DFT results

Task: estimate the r²SCAN result for a Co atom occupying a Cu lattice site (CoCu) (site 1 of 3) in AgCu5Sn2 [Amm2] (1 out of 20).
Answer: density of states within about 0.4 eV of the Fermi level 0.306 states/eV per atom

Task: estimate the r2SCAN+rVV10 result for a neutral Si-on-Co antisite in CoNi2Si6 [C2/m] (36-atom cell).
Answer: density of states within about 0.4 eV of the Fermi level 0.245 states/eV per atom

Task: estimate the PBEsol result for a Hf atom occupying a Zr lattice site (HfZr) in Ni4ZnZr [F-43m] (1 out of 4).
Answer: density of states within about 0.4 eV of the Fermi level 0.689 states/eV per atom

Q: What does PBE give for a neutral Mo vacancy in MoRu2Co [P4/mmm] (32-atom cell)?
A: The density of states within about 0.4 eV of the Fermi level is 1.095 states/eV per atom.

Task: estimate the r²SCAN result for Al6NbTi [P4/mmm].
Answer: density of states within about 0.4 eV of the Fermi level 0.304 states/eV per atom

Task: estimate the PBEsol result for TiMoSi4 [P2/c].
Answer: density of states within about 0.4 eV of the Fermi level 0.400 states/eV per atom

Task: estimate the PBEsol result for In substituting for Sn in Ni3Cd2Sn2 [C2/m] (25% In).
Answer: density of states within about 0.4 eV of the Fermi level 0.639 states/eV per atom

Task: estimate the r²SCAN result for a (010)-oriented MnP-type PtSi surface (7.2 Å thick film).
Answer: density of states within about 0.4 eV of the Fermi level 0.367 states/eV per atom

Task: estimate the SCAN result for Hf substituting for Zr in ZrTaAlC [P-6m2] (25% Hf).
Answer: density of states within about 0.4 eV of the Fermi level 0.312 states/eV per atom

Q: What does PBEsol give for a neutral H interstitial in In4O3Te3 [P1] (30-atom cell) (remark: doubtful: it relaxed to a cell whose proportions differ from the given one's by over 8%)?
A: The density of states within about 0.4 eV of the Fermi level is 0.186 states/eV per atom.

Q: What does vdW-DF-C09 give for an As atom occupying a Se lattice site (AsSe) in 1T-Se2Ti (with 12.5% arsenic)?
A: The density of states within about 0.4 eV of the Fermi level is 0.319 states/eV per atom.

Task: estimate the PBE result for an Ag atom occupying a Mo lattice site (AgMo) in MoNbW [P3m1] (with 25% silver).
Answer: density of states within about 0.4 eV of the Fermi level 0.733 states/eV per atom

Q: What does GFN1-xTB (tight binding) give for GeCSi6 [Pm]?
A: The density of states within about 0.4 eV of the Fermi level is 0.124 states/eV per atom and the energy of mixing from GeSi3 and CSi3 in the P2/m structure is 13.93 meV/atom.

Q: What does WC give for GdY [P-6m2]?
A: The density of states within about 0.4 eV of the Fermi level is 1.916 states/eV per atom, the spin polarisation near the Fermi level is -19.97 % and the largest spin moment on one atom is 7.171 μB.

Task: estimate the r2SCAN+D3(BJ) result for a Si atom occupying a N lattice site (SiN) (site 1 of 2) in AsIn2N [P3m1] (with 25% silicon).
Answer: density of states within about 0.4 eV of the Fermi level 0.157 states/eV per atom

Task: estimate the PBEsol result for Laves phase Bi2Cs [Fd-3m] (remark: doubtful).
Answer: density of states within about 0.4 eV of the Fermi level 0.346 states/eV per atom

Q: What does LDA+SOC give for Au5Pt6Zn [P-6m2]?
A: The density of states within about 0.4 eV of the Fermi level is 0.532 states/eV per atom.

Task: estimate the PBE result for a neutral Ti vacancy (site 1 of 4) in HfTi4C2N3 [Cm] (30-atom cell).
Answer: density of states within about 0.4 eV of the Fermi level 0.257 states/eV per atom

Q: What does PBEsol give for a Li atom occupying a Mn lattice site (LiMn) (site 1 of 3) in AlC2CuMn6 [P4/mmm] (1 out of 24)?
A: The density of states within about 0.4 eV of the Fermi level is 0.842 states/eV per atom, the spin polarisation near the Fermi level is -9.01 %, the net spin moment of the cell is 35.73 μB and the largest spin moment on one atom is 2.253 μB.

Task: estimate the rev-vdW-DF2 result for a S atom occupying a Te lattice site (STe) in Se2Te2TiW [P-6m2] (1 out of 8).
Answer: density of states within about 0.4 eV of the Fermi level 0.494 states/eV per atom

Task: estimate the r²SCAN result for a neutral H interstitial (H_i) in N2Sr [I4/mmm] (24-atom simulation cell).
Answer: density of states within about 0.4 eV of the Fermi level 0.494 states/eV per atom

Q: What does PBE give for Si4TiZr [Pm]?
A: The density of states within about 0.4 eV of the Fermi level is 0.281 states/eV per atom.

Q: What does PBEsol give for D03 AlFe3?
A: The density of states within about 0.4 eV of the Fermi level is 0.975 states/eV per atom, the spin polarisation near the Fermi level is -24.59 % and the largest spin moment on one atom is 2.300 μB.
As measured, it has an ordered moment of 1.46 μB (D03, for Fe, Fe1 site).

Q: What does PBE give for WMo7N8 [P-6m2]?
A: The density of states within about 0.4 eV of the Fermi level is 0.411 states/eV per atom.

Task: estimate the r²SCAN result for Ti3MoSi8 [C2].
Answer: density of states within about 0.4 eV of the Fermi level 0.375 states/eV per atom

Task: estimate the PBE+D3(BJ) result for an Al atom occupying a Ge lattice site (AlGe) in GeSe4Sn [P-3m1] (1 out of 4) (remark: doubtful).
Answer: density of states within about 0.4 eV of the Fermi level 0.299 states/eV per atom

Task: estimate the SCAN result for NiPd5Te6 [P-3m1].
Answer: density of states within about 0.4 eV of the Fermi level 0.544 states/eV per atom

Task: estimate the PBE result for Co3NiSi8 [Cmmm].
Answer: density of states within about 0.4 eV of the Fermi level 0.268 states/eV per atom

Q: What does PBE give for a neutral Ru vacancy in B2 RuAl [Pm-3m] (32-atom cell)?
A: The density of states within about 0.4 eV of the Fermi level is 0.737 states/eV per atom.

Task: estimate the PBE result for LaS [Immm].
Answer: density of states within about 0.4 eV of the Fermi level 0.478 states/eV per atom

Task: estimate the PBE result for Zn3Sb2P4 [P-43m].
Answer: density of states within about 0.4 eV of the Fermi level 0.222 states/eV per atom, shear modulus (Hill average) 6.45 GPa, Young's modulus (Hill average) 18.61 GPa, elastic constant C11 74.64 GPa, elastic constant C12 43.74 GPa and elastic constant C44 3.26 GPa

Q: What does PBE give for Al2NbRu [I-4m2]?
A: The density of states within about 0.4 eV of the Fermi level is 0.527 states/eV per atom.